Calculated properties

| Crystal | Symmetry | Functional | Remark | Enthalpy of mixing ΔH_mix from the P3m1 end members Si4Ge3Sn and Si4C3Sn [meV/atom] |
|---|---|---|---|---|
| trigonal CGe2Si4Sn | #156 | WC | doubtful: it includes the strain energy of another functional's geometry | 236.5 |